With rVV10, we obtain for β-As2Te3 (space group R-3m) (-0.8% biaxial strain in the (0001) plane) a lowest ω_opt(Γ) (< 0 if imaginary) of -33.71 cm⁻¹.